First-principles data

indium gallium oxide (amorphous, 1 In per 2 Ga), Ga atom (bonded to 5 O; 3.43 Å from the defect) at an O vacancy holding one H (charge +1; as H on metal; the missing O was bonded to 2 In and 1 Ga; nearest metals Ga at 1.7 Å, In at 2.1 Å, In at 2.3 Å, Ga at 3.4 Å and Ga at 3.5 Å) by r2SCAN meta-GGA (remark: such values missed their lab check; a learned potential made the glass) -> quadrupole coupling C_Q of ⁷¹Ga 21.2 MHz, field-gradient asymmetry η 0.77
WF6 on AlN(10-10) with each top-layer Al capped by one F and each top-layer N by one H, molecularly adsorbed at 1.08 per nm² by ωB97M-V//r2SCAN+rVV10 (remark: not checked against measurements) -> adsorption energy (negative if bound) -0.45 eV